Calculated properties

r2SCAN shifted to the HSE06 gap gives Li2BeB2O5 (C2/c) a direct-transition absorption onset at α = 1 × 10⁴ cm⁻¹ of 7.83 eV, a calculated energy difference ΔE (absorption onset minus band gap) of 0.30 eV, a direct-transition absorption onset at α = 10 × 10⁴ cm⁻¹ of 8.53 eV, an α_dir(589 nm) of 0.00 per μm and an ideal solar cell efficiency η (thickness L = 0.5 μm, direct absorption) of 0.0 %.